| Formula | System | Method | Remark | Passivation reaction energy (negative if exothermic) exchanging atoms with grey As and Si (Fermi level at mid-gap of Si) [eV] |
|---|---|---|---|---|
| Si4O5N2/Si(001) | Si dangling bond (backed by three Si, a centre of the Pb family) with As in place of the Si near the interface, depth in Si = 0.9 Å, relative to interface 1 | r²SCAN | one site in one model; not checked against measurements | -1.15 |
| As-substituted Si dangling-bond site (two Si and one O back-bonds) near the HfSiO4/Si(001) interface | in the silicon layer, 0.6 Å away from interface 2 with HfSiO4, bottom (001) face | HISS | one site in one model; not checked against measurements | -0.10 |